Calculated properties

SrCaTi2O6 [#26], gap: HSE06, wavelength: 589, thickness: 500 | an independent-particle absorption spectrum (r2SCAN+rVV10, shifted to HSE06's gap) | calculated absorption onset offset E_onset − E_g: 0.22 eV | index of refraction n for 589 nm light: 2.29 | birefringence value (Δn) at λ = 589 nm: 0.023
potassium cyanide (KCN) [#160] | DFT-HSE06 | calculated band gap: 6.78 eV
ZrTi2S6 [#162] | DFT-HSE06 | calculated band gap: 1.15 eV
LuSeF [#59] | DFT-HSE06 | calculated smallest direct gap: 3.59 eV
Al4CO3S [Cmc21] | DFT-r2SCAN | ΔH_f: -2.14 eV/atom
RbAgBi3 [#107] | DFT-r2SCAN | ΔH_f: -0.15 eV/atom
CdHTeF [#173] | DFT-r2SCAN | minimum direct band gap in r2SCAN (starting point of the model): 1.74 eV
Ho2CuSb4 [C2/m] | r2SCAN+rVV10 (remark: 4f levels left out) | calculated band gap: 0.00 eV
ThIrGa [#189] | r2SCAN, from the optical spectrum | plasma frequency ω_p of the free electrons: 3.24 eV
La2BeO4 [#62] | DFT-r2SCAN | electronic contribution to the dielectric constant from r2SCAN: 3.86
Sb2SiS2F6 [#5] | r2SCAN+rVV10 | magnetic moment: 0.00 μB/atom
Na2Ba2TeF4 [#65] | DFT-r2SCAN | ρ_calc: 4.62 g/cm³ | formation energy with respect to competing phases: 43 meV atom⁻¹ | cohesive energy E_c: 4.47 eV/atom
zinc cyanamide (ZnCN2) [#160] | DFT-HSE06 | calculated smallest direct gap: 4.62 eV
Al2Si3C3N2 [#160] | DFT-r2SCAN | V/N: 10.4 Å³ per atom
BiAlTeO6 [#163] | DFT-HSE06 | V/N: 12.4 Å³ per atom
Pb2UO5 [#15] | DFT-r2SCAN | ΔH_f: -2.31 eV/atom